First-principles data

crystal, system, theory, remark, result
bare Mo(110), "Mo(CO)6 adsorbed on a full inhibitor layer of octylphosphonic acid (bound by OctPO3H2 → PC8H18O3* + ½ H2; 5.9 per nm²), less one molecule per cell,, 1.54 nm² cell", r2SCAN+rVV10, not checked against measurements; the reference layer relaxed to a lower form, "adsorption energy for molecular (undissociated) adsorption, negative if favorable -0.59 eV"
(101) face of α-cristobalite (SiO₂) bearing 4.9 silicon–hydrogen bonds per square nanometer, "reaction Ru(PhEt)(Et-chd) → Ru(PhEt)* + Et-chd (with further changes of bonds; Ru(PhEt)(Et-chd) = (1-ethyl-1,4-cyclohexadiene)(ethylbenzene)ruthenium), 1.63 nm² surface unit cell, gas-phase pressure of 10 Pa", transition-state theory on r2SCAN+rVV10, "this method missed its lab check on sticking probabilities; a lower path may exist; an upper limit; from a constrained structure, not a true saddle; with estimated vibrations", kB T² d ln k/dT for the reaction from the adsorbed state at 250 °C 1.49 eV; log10 of the prefactor of the reaction from the adsorbed state in s⁻¹ at 250 °C 13.4; decadic logarithm of the rate coefficient in s⁻¹ for reaction out of the adsorbed state at 250 °C -0.9; lg of the reactive collision probability at the surface at 250 °C -13.7
"Cu (111), bare", "tricarbonyl(trimethylenemethane)ruthenium adsorbed on a full inhibitor layer of 2,2,6,6-tetramethyl-3,5-heptanedione (enol) (bound by Hthd → C11H19O2* + ½ H2; 1.3 per nm²), 1.48 nm² surface unit cell, gas-phase pressure of 10 Pa", transition-state theory on r2SCAN+rVV10, "not checked against measurements; the inhibitors move aside, over an unknown barrier; with estimated vibrations", "base-10 logarithm of the equilibrium fractional coverage of the intact adsorbate at 250 °C, without reactions -7.2"
a-HfO₂ with an OH site density of 6.7 sites/nm², "reaction Hf(NMe2)4 → HfC8H24N4(H)* (in which the surface's O-H bond parts, with what it took from the surface in brackets; Hf(NMe2)4 = tetrakis(dimethylamido)hafnium) at a full inhibitor layer of (3-aminopropyl)triethoxysilane (bound by APTES + H* → SiC7H18NO2* + C2H6O; 1.7 per nm²), less one molecule per cell,, slab cell with a surface area of 1.19 nm²", r2SCAN+rVV10, "not checked against measurements; from a constrained structure, not a true saddle; one patch of a glass that a learned potential made; the reference layer relaxed to a lower form", saddle-point energy relative to the isolated reactants -1.11 eV; barrier height measured from the adsorbed state 0.35 eV
"TiN(111), with a full layer of O in the places of the next N, and H on one O in three, carrying the product of O-H* + Ru(EtCp)(NC4H4) → O-Ru(EtCp)* + pyrrole", "reaction Ru(EtCp)* + H2 → RuH(EtCp)* + H* (with that H on an atom that held the fragment), 0.93 nm² surface unit cell, gas-phase pressure of 10 Pa", transition-state theory on rev-vdW-DF2//r2SCAN+rVV10, "not checked against measurements; the precursor's own reaction is doubtful; the product can fall back, so it assumes a further step that takes 1 s", "log10(r_net / s⁻¹) per site at 150 °C, competing reactions neglected -16.2; log10(r_net / s⁻¹) per site at 250 °C, competing reactions neglected -15.2; log10(r_net / s⁻¹) per site at 350 °C, competing reactions neglected -14.5; log10(r_net / s⁻¹) per site at 450 °C, competing reactions neglected -14.0"
"Ru (0001), bare", "RuO4 adsorbed on a full inhibitor layer of benzaldehyde (bound by benzaldehyde → C7H5O* + ½ H2; 2.5 per nm²), slab cell with a surface area of 1.57 nm²", r2SCAN+rVV10, -, "shortest oxygen–ruthenium distance, from the molecule to the surface 2.15 Å; h(Ru) of the precursor above the uppermost heavy atom of the unperturbed layer -1.8 Å; Bader charge of the adsorbate -1.26 e"
"W (110), bare", "reaction HfCl4 → HfCl3* + Cl* at a full inhibitor layer of benzoic acid (bound by PhCOOH → C7H5O2* + ½ H2; 2.0 per nm²), less one molecule per cell,, slab cell with a surface area of 1.48 nm²", rev-vdW-DF2//r2SCAN+rVV10, not checked against measurements, "saddle-point energy relative to the isolated reactants -2.76 eV; barrier height measured from the adsorbed state 0.38 eV; ΔE‡ shift of the TS level by the inhibitor (inhibited − uninhibited, best site on each) -0.14 eV; ΔEr for forming the adsorbed products from the non-interacting reactants -2.79 eV"
a-MoO₃ with 4.1 OH/nm² (Mo native oxide model), "reaction Ru(tmm)(CO)3 → Ru(tmm)(CO)2* + CO (Ru(tmm)(CO)3 = tricarbonyl(trimethylenemethane)ruthenium) at a full inhibitor layer of bis(dimethylamino)dimethylsilane (bound by SiMe2(NMe2)2 + H* → SiC4H12N* + C2H7N; 2.0 per nm²), 1.46 nm² surface unit cell, gas-phase pressure of 10 Pa", transition-state theory on rev-vdW-DF2//r2SCAN+rVV10, "not checked against measurements; a structure isn't fully relaxed; from a constrained structure, not a true saddle; one patch of a glass that a learned potential made; with estimated vibrations", decadic logarithm of the rate coefficient in s⁻¹ for reaction out of the adsorbed state at 250 °C -5.1
bare a-Al₂O₃, "tricarbonyl(trimethylenemethane)ruthenium adsorbed, slab cell with a surface area of 1.11 nm²", transition-state theory on rev-vdW-DF2//r2SCAN+rVV10, this method missed its lab check on desorption; one patch of a glass that a learned potential made; the adsorbed molecule has a nearly broken bond, Arrhenius activation energy for molecular desorption (250 °C) 1.07 eV; log10(k_des/s⁻¹) for molecular desorption at 150 °C 5.3; log10(k_des/s⁻¹) for molecular desorption at 250 °C 7.8; log10(k_des/s⁻¹) for molecular desorption at 350 °C 9.4; log10(k_des/s⁻¹) for molecular desorption at 450 °C 10.6
amorphous Si₃N₄ surface with 4.3 NH₂ nm⁻² and 4.3 NH nm⁻², "reaction C4H11O3Si* + H2O → Si(nBu)(OH)3 + OH* at a full inhibitor layer of butyltrihydroxysilane (bound by Si(nBu)(OH)3 + NH2* → SiC4H11O3* + NH3; 3.4 per nm²), 1.16 nm² surface unit cell, gas-phase pressure of 10 Pa", transition-state theory on optB88-vdW//r2SCAN+rVV10, r2SCAN+rVV10 missed its lab check on layers' densities and losses; its edge-sharing tetrahedra may be unusually reactive; one patch of a glass that a learned potential made; the slab has a lower form, "log10(r_net / s⁻¹) per site at 150 °C, competing reactions neglected -14.9; log10(r_net / s⁻¹) per site at 250 °C, competing reactions neglected -12.1; log10(r_net / s⁻¹) per site at 350 °C, competing reactions neglected -10.2; log10(r_net / s⁻¹) per site at 450 °C, competing reactions neglected -8.8"
OH-terminated wurtzite ZnO(0001) with a bridging hydroxyl density of 5.6 nm⁻², "reaction [C4H9S]* + HfCl4 → Cl* + [C4H9S]HfCl3 at a full inhibitor layer of butanethiol (bound by BuSH + OH* → C4H9S* + H2O; 5.5 per nm²), less one molecule per cell,, slab cell with a surface area of 1.44 nm²", HSE06-D3(BJ)//r2SCAN+rVV10, not checked against measurements; other bonds change too; the polar slab has an unscreened field, "overall reaction energy, separated reactants to separated products 1.31 eV"
product state of O-H* + Ru(dmpd)2 → O-Ru(dmpd)* + Hdmpd on amorphous TiO₂ with 4.1 OH per nm², "reaction Ru(dmpd)* + H2 → RuH* + Hdmpd, 1.46 nm² surface unit cell, gas-phase pressure of 10 Pa", transition-state theory on r2SCAN+rVV10, not checked against measurements; one patch of a glass that a learned potential made; the precursor's own reaction is doubtful; with estimated vibrations, log10 of the prefactor of the reaction from the adsorbed state in s⁻¹ at 250 °C 12.7; decadic logarithm of the rate coefficient in s⁻¹ for reaction out of the adsorbed state at 250 °C 10.1